Simulation summary

Crystal	Space group	System	Theory	Remark	Result
Ga2Al2BP5	R3m	-	DFT-LDA	doubtful: it includes the strain energy of another functional's geometry	formation energy -0.33 eV per atom
GeSiO4	Cmmm	under 6 GPa	PET-OMat-S (machine-learned potential)	-	mean lattice thermal conductivity at 300 K 50.09 W/(m K); mean lattice thermal conductivity at 300 K with a single isotope of each element 52.53 W/(m K)